Computed values

Task: estimate the r2SCAN+U result for olivine-type AsCoLiO4 (300 K).
Answer: 50% thermal conductivity accumulation frequency 60 cm^-1 and 90% thermal conductivity accumulation frequency 156 cm^-1

Q: What does r²SCAN give for Ba3O6Sc2 (space group I4/mmm) (300 K)?
A: The third-order force as a percentage of the second-order force for classical thermal displacements is 15, the percentage share of four-phonon interactions in the scattering of heat-conducting phonons is 10 and the percentage contribution of tunneling to thermal conductivity is 8.